First-principles data

PET-OMAD-S (machine-learned potential) run on Sb2Se (I4_1/amd) finished: shear modulus (Hill average) = 23.43 GPa, Young's modulus (Hill average) = 61.51 GPa, elastic constant C11 = 68.60 GPa, elastic constant C12 = 38.37 GPa, elastic constant C13 = 47.08 GPa, elastic constant C33 = 107.7 GPa